DFT results

DFT (PBEsol) run on Ba2SrCu3As3 (R32) finished: average volume per atom = 23.4 Å^3/atom
HSE06 hybrid DFT run on Rh2Pd (P-3m1), Zn incorporated on the Pd sublattice (Zn_{Pd}), 1 in 9 finished: substitution energy E_sub = -1.54 eV